* TiSi2(001) (Strukturbericht C54, clean surface), Pt atom (bonded to 4 C, and to 2 Si of the surface) of intact adsorbed Pt(MeCp)Me3, coverage 0.64 per nm²: r2SCAN ΔSCF on r2SCAN+rVV10 geometries (remark: not checked against measurements; the thin slab distorts; the surface is metastable, as it has a lower form; partly dissociated, with a bond stretched by over 18%; at best metastable, as a reacted form is lower; less sure for a transition metal in a compound) core-level Pt 4f7/2 binding-energy shift (relative to Pt bonded to 8 C in gaseous Pt(MeCp)Me3, after adding the adsorbate-free surface's work function) -2.06 eV, initial-state part of the Pt 4f7/2 shift (relative to Pt bonded to 8 C in gaseous Pt(MeCp)Me3, after adding the adsorbate-free surface's work function) 0.59 eV, final-state (screening) part of the Pt 4f7/2 shift (relative to Pt bonded to 8 C in gaseous Pt(MeCp)Me3, after adding the adsorbate-free surface's work function) -2.65 eV